Crystal & Symmetry & System & Theory & Remark & Result \\
\hline
the gas-phase reaction SiH3Cl + H2O → SiH3(OH) + HCl & - & - & CCSD(T)//PBE0-D3(BJ) & - & reaction enthalpy at 298 K 3.2 kJ/mol \\
the gas-phase reaction HfCp2Cl2 + cyclo[OSiH2OSiH2OSiH2] → Hf(OSiH2OSiH2OSiH2Cl)Cp2Cl & - & second reactant: a molecular model of a siloxane ring of three Si; surface modeled: silica & r2SCAN-D4//ωB97X-D3(BJ) & not checked against measurements & activation enthalpy at 298 K (from separated reactants, singlet path) 97.0 kJ/mol \\
amorphous InGaZnO4 with a low mass density of 5.53 g cm⁻³ & - & Ga atom (bonded to 4 O; 2.94 Å from the defect) at interstitial H (charge -1; as H on metal; nearest metals In at 1.7 Å, Ga at 2.9 Å, In at 2.9 Å, Ga at 3.4 Å and Ga at 3.5 Å) & r²SCAN & such values missed their lab check; a learned potential made the glass; usually not the lowest form at this charge; includes a lasting rearrangement of the glass & quadrupole coupling C_Q of ⁷¹Ga 17.7 MHz; field-gradient asymmetry η 0.59 \\
a free-standing (110) film of 10 cation layers cut from monoclinic (P21/c) ZrO2 & - & bare & PBEsol on r2SCAN+rVV10 geometries & not checked against measurements & surface energy (mean of both faces) 1.4 J/m²; energy relative to the bulk monoclinic (P21/c) phase 330.7 meV per cation; magnitude of the difference between its faces' vacuum levels 0.00 eV \\
[Al(C6H6NO6)(H2O)2] dissolved in water & - & octahedral, singlet, ligand bound by 1 amine N and 3 carboxyl O; ligand, in any protonation state: nitrilotriacetate & B3LYP-D4/C-PCM with 12 explicit outer waters & - & mean bond length from Al to the ligand's carboxyl O 1.890 Å; mean bond length from Al to the ligand's amine N 2.112 Å; mean bond length from Al to water 1.873 Å; number of hydrogen bonds donated to the outer waters 4; number of hydrogen bonds accepted from the outer waters 5 \\
Zr3Te & I-4, no. 82 & r2SCAN structure & LAK & - & product ρλ of resistivity and mean free path (constant mean free path, along a) 39.4 ×10⁻¹⁶ Ω m²; product ρλ of resistivity and mean free path (constant mean free path, along c) 59.2 ×10⁻¹⁶ Ω m²; product ρλ of resistivity and mean free path (constant mean free path, from the conductivity's mean over directions) 44.3 ×10⁻¹⁶ Ω m² \\
Si & - & S–Cl defect pair (S(Si)–Cl(i)), charge 0, spin 1/2, about Cs symmetry & HSE06 & - & net spin on all the Cl atoms 0.03 electrons; net spin on all the S atoms 0.02 electrons; net spin on all the Si atoms 0.95 electrons \\
beta-Ga2O3 & - & Sb on the Ga site, octahedral Ga site, neutral, 1e20 defects/cm³, averaged over directions & HSE06 (partly with r2SCAN force constants) + T-matrix and Boltzmann transport & the same calculation in r2SCAN missed its lab check; probably a little high, from the phonon mesh & reduction of the lattice thermal conductivity at 300 K 23 %; added thermal resistivity at 300 K 18 m K/kW \\
an isolated pair of neutral Sr and La atoms & - & lowest electronic state found, relative to the separate atoms & scalar-relativistic CCSD(T) & not checked against measurements & interaction energy (1.6 Å apart) 32.81 eV; interaction energy (1.8 Å apart) 16.60 eV; interaction energy (2 Å apart) 8.369 eV; interaction energy (2.2 Å apart) 4.269 eV \\
O vacancy at the 180° domain boundary on the (100) plane in polar Pca2₁ Hf0.5Zr0.5O2 & - & with the tetragonal pattern kept and the polar layers in register, cations ordered in planes that alternate along c, charge 0, defect at (0.25, 0.25, 0.25) of the non-polar parent's cell, 4-fold O site, one defect per 51 Å² of wall, wall moving with oxygen staying in its cation tetrahedron & LDA on r2SCAN+rVV10 geometries & not checked against measurements; the fixed cell favours places midway through a step; depends on the cell's width & barrier for the wall to step through the defect (easier direction) 0.246 eV; barrier for the wall to step through the defect (harder direction) 0.277 eV; highest overall climb for the wall to pass the defect (easier direction) 0.354 eV; highest overall climb for the wall to pass the defect (harder direction) 0.407 eV \\
H at an interstitial site in amorphous In-Ga oxide (In:Ga = 1:2 at. ratio) & - & 180-atom sample no. 6 & HISS + transition-state theory with r2SCAN prefactors & a learned potential made the glass; the activation energy is too high, to judge by measurements & activation energy of the defect's diffusivity (charge +1, 100 to 400 °C) 1.24 eV; log10 of the diffusivity's Arrhenius prefactor in cm²/s (charge +1, 100 to 400 °C) -1.4 \\
amorphous hydrogenated silicon nitride (SiN:H) with 20 atomic percent hydrogen (simulation cell Si44N62H26) & - & reaction Si-H + CH3OH → Si-OCH3 + H2 of one molecule with one Si-H bond, mean over 3 typical bonds & rev-vdW-DF2 on r2SCAN+rVV10 geometries & the same calculation in r2SCAN+rVV10 missed its lab check on reaction energies; the glass is a bond-switching model & reaction energy (from the free gas and the empty glass, with the by-product removed to the gas, negative if favourable) -0.43 eV \\
a 2-atom Rh cluster on bare α-MoO3(010) & - & unreacted with the surface & HSE06+D3(BJ)//r2SCAN+rVV10 & the same calculation in r2SCAN+rVV10 missed its lab check; an atom lies within the surface; the program warned about an electronic state & energy of the heaped or upright form less the flat-lying form -0.13 eV \\
fcc Cu(111) / Al-terminated Cmmm Al2Ti(001) junction & - & listed from the bottom up, matched at 18:4 surface cells, strained by up to 2.5%, each crystal's close-packed rows turned from the last one's by 2° & PBEsol + Landauer transport & the same calculation in r2SCAN missed its lab check on sharp joins of pure metals; an idealized interface & specific resistance 4.26 fΩ m²; mean electron reflection probability (incident from the lower Cu) 85.6 %; mean electron reflection probability (incident from the upper Al2Ti) 51.9 %; Landauer conductance per area 0.1615 ×10¹⁵ S/m² \\
aqueous Ge-Si scission with HF2⁻ as the etching species (GeF3-SiH3 cluster for SiGe) & - & 3 further explicit waters, etchant at 1 mol/L, associative path & ωB97M-V/C-PCM//B3LYP-D4 & this method missed its lab check; ωB97M-V's barriers for Ge and SiGe are far above those from measured etch rates & Gibbs energy barrier at 25 °C (largest rise from the reactants or any minimum reached first) 136.5 kJ/mol; log10 of the Eyring rate per bond in s⁻¹ (25 °C, 1 mol/L of etchant) -11.1 \\
clean (0001) surface of ruthenium & - & F atom (bonded to Si; one of 2 alike) of intact adsorbed SiF2, coverage 0.99 per nm² & PBEsol ΔSCF on r2SCAN+rVV10 geometries & not checked against measurements & core-level F 1s binding-energy shift (relative to F bonded to Si in gaseous SiF2, after adding the adsorbate-free surface's work function) -2.93 eV \\
α-cristobalite SiO2(101) with 4.9 Si-H per nm² & - & etch step (*O)3SiH + HF(g) + NH3(g) → (*O)2SiHF + *OH + NH3(g) (HF breaking the Si-O back bond, with NH3 as the proton's relay), 1.63 nm² cell & r2SCAN+rVV10 & - & zero-point correction to the co-adsorption energy of both molecules before reaction 0.16 eV; zero-point correction to the reaction energy (from the separated reactants to the separated products) 0.10 eV \\
Co + Hg system (two neutral atoms in free space) & - & lowest electronic state found, relative to the separate atoms & scalar-relativistic CCSD(T) & not checked against measurements & interaction energy (0.8 Å apart) 454.9 eV; interaction energy (1.2 Å apart) 75.41 eV; interaction energy (1.3 Å apart) 49.86 eV; interaction energy (1.4 Å apart) 33.14 eV; interaction energy (1.6 Å apart) 14.51 eV; interaction energy (1.8 Å apart) 6.185 eV \\
monoclinic HfO2(010) between TiN(001) electrodes with 7.5 more O per nm² & - & O atom (bonded to 3 Hf at 1.99 to 2.23 Å; 2.2 Å from the defect's centre; 3.8 Å into the monoclinic HfO2(010) from the electrode's outer plane) at an O vacancy (1.6 Å into the monoclinic HfO2(010) from the electrode's outer plane) in a stack & LAK ΔSCF on r2SCAN geometries & atoms' shifts narrowly missed their lab check; one small model of the interface; a lower structure may be missing; the oxide's binding energies are probably too high & core-level O 1s binding energy (from the Fermi level, calibrated to one measured line) 531.00 eV \\
(110) face of copper with one boron atom incorporated substitutionally in its first atomic layer & - & - & RPBE on rescaled rev-vdW-DF2 geometries & the same calculation in rev-vdW-DF2 missed its lab check on pure metals & substitution energy (B taken from gaseous BH3 minus 3/2 H2, Cu returned to solid Cu) 0.28 eV \\
amorphous Si2N2O functionalized with NH2 at 1.7/nm², OH at 3.4/nm² and NH at 3.4/nm² & - & reaction Mo(CO)6 → Mo(CO)5* + CO, 1.18 nm² cell & r2SCAN+rVV10 & its edge-sharing tetrahedra may be unusually reactive; one patch of a glass that a learned potential made; the slab has a lower form & length of the new Mo-O bond in the product 2.31 Å \\
Ti3SiC2 & P63/mmc & averaged over orientations, single crystal with fully diffuse surfaces & r2SCAN + a Boltzmann size-effect model & not checked against measurements; its bulk resistivity comes from a calculation that missed its lab check & square-wire resistivity at 295 K (5 nm wide) 50.6 μΩ cm; square-wire resistivity at 295 K (10 nm wide) 34.7 μΩ cm; square-wire resistivity at 295 K (20 nm wide) 26.7 μΩ cm; square-wire resistivity at 295 K (50 nm wide) 22.1 μΩ cm \\
reaction Ru(tmm)(CO)2* → Ru(CO)2* + tmm* on Ru/Si-terminated CsCl-type RuSi(110) & - & tmm: trimethylenemethane & optB88-vdW//rev-vdW-DF2 & the same calculation in rev-vdW-DF2 missed its lab check; close to its periodic image, so may depend on the cell's size & activation barrier from the adsorbed reactant 1.14 eV \\
amorphous phase of In-Ga-Zn-O with 1:1:2 cation stoichiometry & - & O atom (bonded to 2 In and 1 Ga; 3.22 Å from the defect) at an O vacancy holding one H (charge -1; as H on metal; the missing O was bonded to 1 In, 1 Ga and 2 Zn; nearest metals Zn at 1.9 Å, Zn at 1.9 Å, In at 2.5 Å, Ga at 2.9 Å and In at 3.4 Å) & LAK on r2SCAN geometries & such values missed their lab check; a learned potential made the glass; it may ionize in a larger cell; metals trap two of the electrons, and in HSE06 such forms are almost never as stable as charge +1; includes a lasting rearrangement of the glass & quadrupole coupling C_Q of ¹⁷O 4.52 MHz \\
Si2Cl6/NiSi(111) with mixed Ni/Si termination & - & - & detailed balance with unit sticking on r2SCAN+rVV10//rev-vdW-DF2 & the same calculation in rev-vdW-DF2 missed its lab check on binding energies & log10 of the desorption rate constant in s⁻¹ (200 °C) 11.5; log10 of the desorption rate constant in s⁻¹ (300 °C) 12.3; log10 of the desorption rate constant in s⁻¹ (400 °C) 12.9 \\
reaction FeCl2(CO)2(g) + e⁻ → FeCl2(CO)⁻(g) + CO⁺(g) + e⁻ & - & - & r2SCAN-D4//ωB97X-D3(BJ) & not checked against measurements & thermochemical threshold energy at 0 K 11.83 eV \\
I4/mmm Pt2Si(112) with 14.6 O atoms per nm², deposited at random and annealed & - & mean of 2 samples, 137 Å² surface cell & r²SCAN & not checked against measurements & fraction of reflected electrons that keep their in-plane wavevector 0.44; fraction of electrons reflected into another band 0.35 \\
glassy In2O3 & - & O atom (neighbours In at 2.13 Å (which has 5 O), In at 2.15 Å (6 O), In at 2.51 Å (6 O), In at 2.54 Å (6 O); 1.97 Å from the defect) at an O vacancy (charge +2; the missing O was bonded to 4 In; nearest metals In at 2.0 Å, In at 2.4 Å, In at 2.5 Å, In at 2.7 Å and In at 3.2 Å) & r²SCAN & not checked against measurements; a learned potential made the glass; includes a lasting rearrangement of the glass; without the cell's charged background, about 0.2 eV higher per unit of positive charge; with the core hole its sign may differ & initial-state O 1s binding-energy shift (relative to its element's mean in the defect-free film) 0.70 eV; initial-state O 1s binding-energy shift (relative to the same atom without the defect) 0.85 eV \\
ε-CoSi & - & - & optB88-vdW & - & change in relaxed volume from rev-vdW-DF2's 1.4 % \\
gaseous PFCl & - & name: chlorofluorophosphorus & ωB97X-D3(BJ) & - & P-F distance 1.593 Å; P-Cl distance 2.026 Å; Cl-P-F angle 100 degrees \\
amorphous HfO2 with 6.7 F per nm² & - & top Hf atom (originally bonded to 5 F and 1 O) carrying 1 acac (the surface has 1 F fewer), 1.19 nm² cell & r2SCAN+rVV10 & a state may be metastable; one patch of a glass that a learned potential made; the surface is metastable, as it has a lower form & Bader charge of the Hf atom 2.81 e; total Bader charge of the ligands -0.63 e; outward displacement of the Hf atom 0.14 Å; length of the Hf atom's shortest bond to the surface 1.98 Å; number of the Hf atom's remaining bonds to the surface 5 \\
4H-polytype SiC(0001) otherwise covered by H & - & reaction PH2* → PH* + H* (decomposition of an adsorbed fragment; the group's H moves to a surface Si atom that is two bonds from its site) at two neighbouring top atoms (Si-PH2 and bare Si), 0.98 nm² cell & r2SCAN+rVV10 & this method missed its lab check on barriers & activation barrier 0.38 eV; reverse barrier 0.70 eV \\